DFT results

| Crystal | Theory | Remark | log10 of the forward rate constant in s⁻¹ at 200 °C | log10 of the forward rate constant in s⁻¹ at 300 °C | log10 of the forward rate constant in s⁻¹ at 400 °C | log10 of the site-normalized backward rate constant in s⁻¹ at unit coverages, 300 °C | log10 of the reactive sticking coefficient at 300 °C |
|---|---|---|---|---|---|---|---|
| the reaction Al(N(CH3)2)F2* → Al(N(CH3)2)F* + F* on Al-terminated Ni2Al3(10-11) | harmonic transition-state theory on r2SCAN+rVV10//rev-vdW-DF2 | the same calculation in rev-vdW-DF2 missed its lab check on barriers | 6.2 | 7.4 | 8.3 | 9.8 | 0.0 |